Simulation summary

Q: What does PBEsol on HSE06 geometries give for a Si dangling bond (backed by three Si, a centre of the Pb family) (charge -1; 0.6 Å into the Si from the interface; nearest its centre are Si at 0.0 Å, Si at 2.4 Å and Si at 2.4 Å) in a stack of SiO2 on Si(111) (model 2) (remark: atoms' shifts narrowly missed their lab check; one small model of the interface)?
A: The initial-state shift in the 2p binding energy of one silicon atom caused by the defect centered 0.0 Å away is -1.02 eV, the mean initial-state Si 2p core-level shift (CLS) in binding energy due to the defect for 2 atoms at 2.4 Å from its centre (lower in value of 2 inequivalent sets there) is -0.51 eV, the initial-state Si 2p core-level shift (CLS) in binding energy due to the defect for a single atom at 2.4 Å from its centre (higher in value of 2 inequivalent sites there) is -0.47 eV, the initial-state shift in the 1s binding energy of one oxygen atom caused by the defect centered 3.4 Å away is -0.39 eV, the initial-state shift in the 1s binding energy of one oxygen atom caused by the defect centered 3.7 Å away is -0.34 eV and the average initial-state Si 2p BE shift due to the defect for 5 atoms 3.8 Å from its center is -0.37 eV.

Q: What does PBEsol on HSE06 geometries give for interstitial H (charge -1; 2.1 Å into the amorphous SiO2 from the interface at the Si face (0001) of 4H-SiC; nearest its centre are H at 0.0 Å, Si at 1.5 Å and H at 1.9 Å) in a stack of 4H-SiC with a nitrided SiO2 dielectric on its polar faces (remark: atoms' shifts narrowly missed their lab check; one small model of the interface)?
A: The initial-state shift in the 2p binding energy of one silicon atom caused by the defect centered 3.1 Å away is -0.40 eV, the initial-state shift in the 1s binding energy of one oxygen atom caused by the defect centered 3.2 Å away is -1.30 eV, the initial-state shift in the 1s binding energy of one oxygen atom caused by the defect centered 3.3 Å away is -0.43 eV, the initial-state Si 2p BE shift due to the defect for the atom with the lower of 2 distinct values 3.4 Å from its center is -0.90 eV, the initial-state Si 2p core-level shift (CLS) in binding energy due to the defect for a single atom at 3.4 Å from its centre (higher in value of 2 inequivalent sites there) is -0.38 eV and the initial-state shift in the 2p binding energy of one silicon atom caused by the defect centered 3.5 Å away is -0.40 eV.

Task: estimate the PBEsol on HSE06 geometries result for a Si dangling bond (backed by two Si and one O) (charge +1; 1.0 Å into the Si from the Si/SiO2 interface at the channel's lower face; nearest its centre are Si at 0.0 Å, O at 1.6 Å and Si at 2.3 Å) in a stack of ZrO2/SiO2 gate stack on Si(001) (remark: atoms' shifts narrowly missed their lab check; one small model of the interface).
Answer: initial-state shift in the 2p binding energy of one silicon atom caused by the defect centered 0.0 Å away 1.32 eV, initial-state shift in the 1s binding energy of one oxygen atom caused by the defect centered 1.6 Å away 0.93 eV, average initial-state Si 2p BE shift due to the defect for 2 atoms 2.3 Å from its center 0.61 eV, initial-state shift in the 2p binding energy of one silicon atom caused by the defect centered 3.0 Å away 0.42 eV, initial-state shift in the 2p binding energy of one silicon atom caused by the defect centered 3.2 Å away 0.49 eV and initial-state shift in the 2p binding energy of one silicon atom caused by the defect centered 3.4 Å away 0.39 eV

Q: What does PBEsol on HSE06 geometries give for a Si vacancy with added 3 H (charge -1; 3.2 Å into the Si0.75Ge0.25 from the Si0.75Ge0.25/SiO2 interface at the channel's upper face; nearest its centre are H at 1.0 Å, H at 1.1 Å and H at 1.2 Å) in a stack of HfO2/SiO2 on Si0.75Ge0.25(001) strained to Si (remark: atoms' shifts narrowly missed their lab check; one small model of the interface; the alloy is an ordered stand-in)?
A: The initial-state shift in the 2p binding energy of one silicon atom caused by the defect centered 2.4 Å away is -1.12 eV, the average initial-state Si 2p BE shift due to the defect for 3 atoms 2.5 Å from its center is -0.60 eV, the initial-state shift in the 2p binding energy of one germanium atom caused by the defect centered 3.7 Å away is -0.22 eV, the initial-state Ge 2p BE shift due to the defect for the atom with the lower of 2 distinct values 3.8 Å from its center is -0.41 eV, the initial-state Ge 2p core-level shift (CLS) in binding energy due to the defect for a single atom at 3.8 Å from its centre (higher in value of 2 inequivalent sites there) is -0.23 eV and the initial-state shift in the 2p binding energy of one silicon atom caused by the defect centered 3.8 Å away is -0.26 eV.

Q: What does PBEsol on HSE06 geometries give for interstitial H (charge +1; 0.4 Å into the Si from the interface; nearest its centre are H at 0.0 Å, N at 1.0 Å and Si at 2.3 Å) in a stack of Si3N4/Si(001) stack (remark: atoms' shifts narrowly missed their lab check; one small model of the interface)?
A: The initial-state Si 2p core-level shift (CLS) in binding energy due to the defect for a single atom at 2.9 Å from its centre (higher in value of 2 inequivalent sites there) is 0.40 eV, the initial-state shift in the 1s binding energy of one nitrogen atom caused by the defect centered 3.0 Å away is 0.45 eV, the mean initial-state Si 2p core-level shift (CLS) in binding energy due to the defect for 2 atoms at 3.2 Å from its centre (lower in value of 2 inequivalent sets there) is 0.30 eV, the initial-state Si 2p core-level shift (CLS) in binding energy due to the defect for a single atom at 3.2 Å from its centre (higher in value of 2 inequivalent sites there) is 0.37 eV, the initial-state shift in the 1s binding energy of one nitrogen atom caused by the defect centered 3.3 Å away is 0.46 eV and the initial-state shift in the 2p binding energy of one silicon atom caused by the defect centered 3.4 Å away is 0.30 eV.

Q: What does PBEsol on HSE06 geometries give for a Ge vacancy (charge 0; 7.8 Å into the Si0.5Ge0.5 from the interface; nearest its centre are Si at 2.0 Å, Si at 2.0 Å and Ge at 2.1 Å) in a stack of coherently strained Si0.5Ge0.5 on (001) silicon (remark: atoms' shifts narrowly missed their lab check; one small model of the interface)?
A: The average initial-state Si 2p BE shift due to the defect for 2 atoms 2.0 Å from its center is 0.33 eV, the average initial-state Ge 2p BE shift due to the defect for 2 atoms 2.1 Å from its center is 0.04 eV, the initial-state shift in the 2p binding energy of one silicon atom caused by the defect centered 3.5 Å away is 0.27 eV, the average initial-state Si 2p BE shift due to the defect for 2 atoms 3.6 Å from its center is 0.26 eV, the initial-state shift in the 2p binding energy of one germanium atom caused by the defect centered 3.6 Å away is 0.08 eV and the average initial-state Si 2p BE shift due to the defect for 3 atoms 3.8 Å from its center is -0.07 eV.

Q: What does PBEsol on HSE06 geometries give for an O vacancy (charge 0; 0.4 Å into the orthorhombic Hf0.5Zr0.5O2 from the interface; nearest its centre are Si at 1.3 Å, Hf at 2.0 Å and Zr at 2.3 Å) in a stack of orthorhombic Hf0.5Zr0.5O2(100) slab supported on non-crystalline SiO2 (remark: atoms' shifts narrowly missed their lab check; one small model of the interface; the alloy is an ordered stand-in)?
A: The initial-state shift in the 2p binding energy of one silicon atom caused by the defect centered 1.3 Å away is -0.56 eV, the initial-state shift in the 4f binding energy of one hafnium atom caused by the defect centered 2.0 Å away is 0.00 eV, the initial-state shift in the 3d binding energy of one zirconium atom caused by the defect centered 2.3 Å away is 0.03 eV, the initial-state shift in the 1s binding energy of one oxygen atom caused by the defect centered 2.3 Å away is -0.12 eV, the defect-induced initial-state O 1s binding-energy shift for one atom 2.4 Å from the defect center (3rd highest value among 3 site types at that distance) is -0.29 eV and the initial-state O 1s BE shift due to the defect for the atom with the 2nd highest of 3 distinct values 2.4 Å from its center is 0.13 eV.

Q: What does PBEsol on HSE06 geometries give for an O vacancy (charge 0; 2.0 Å into the amorphous SiO2 from the interface; nearest its centre are Si at 1.4 Å, Si at 1.6 Å and O at 2.3 Å) in a stack of monoclinic HfO2(001) on amorphous SiO2 (remark: atoms' shifts narrowly missed their lab check; one small model of the interface)?
A: The initial-state shift in the 2p binding energy of one silicon atom caused by the defect centered 3.4 Å away is -0.22 eV, the initial-state shift in the 2p binding energy of one silicon atom caused by the defect centered 3.6 Å away is 0.00 eV, the initial-state shift in the 2p binding energy of one silicon atom caused by the defect centered 3.7 Å away is -0.22 eV, the initial-state shift in the 2p binding energy of one silicon atom caused by the defect centered 4.0 Å away is -0.08 eV and the initial-state shift in the 1s binding energy of one oxygen atom caused by the defect centered 4.0 Å away is -0.21 eV.

Task: estimate the PBEsol on HSE06 geometries result for interstitial H (charge -1; 8.9 Å into the Si0.75Ge0.25 from the interface; nearest its centre are H at 0.0 Å, Si at 1.7 Å and Si at 2.4 Å) in a stack of SiO2 on Si0.75Ge0.25(001) pseudomorphic to Si (remark: atoms' shifts narrowly missed their lab check; one small model of the interface; the alloy is an ordered stand-in).
Answer: initial-state shift in the 2p binding energy of one silicon atom caused by the defect centered 1.7 Å away -0.43 eV, average initial-state Si 2p BE shift due to the defect for 2 atoms 2.4 Å from its center -0.30 eV, average initial-state Si 2p BE shift due to the defect for 2 atoms 2.6 Å from its center -0.42 eV, initial-state shift in the 2p binding energy of one germanium atom caused by the defect centered 2.6 Å away -0.30 eV, initial-state shift in the 2p binding energy of one silicon atom caused by the defect centered 2.7 Å away -0.26 eV and initial-state shift in the 2p binding energy of one silicon atom caused by the defect centered 2.8 Å away -0.37 eV

Q: What does PBEsol on HSE06 geometries give for an O vacancy (charge -2; 0.4 Å into the amorphous SiO2 from the interface; nearest its centre are Si at 1.3 Å, Si at 1.4 Å and O at 2.2 Å) in a stack of SiO2-on-Si3N4 structure (remark: atoms' shifts narrowly missed their lab check; one small model of the interface; the carrier is trapped on other atoms nearby)?
A: The initial-state shift in the 2p binding energy of one silicon atom caused by the defect centered 1.3 Å away is -1.60 eV, the initial-state shift in the 2p binding energy of one silicon atom caused by the defect centered 1.4 Å away is -1.60 eV, the initial-state shift in the 1s binding energy of one oxygen atom caused by the defect centered 2.2 Å away is -1.03 eV, the initial-state shift in the 1s binding energy of one oxygen atom caused by the defect centered 2.4 Å away is -1.60 eV, the initial-state shift in the 1s binding energy of one oxygen atom caused by the defect centered 2.5 Å away is -1.11 eV and the initial-state shift in the 1s binding energy of one oxygen atom caused by the defect centered 2.6 Å away is -1.48 eV.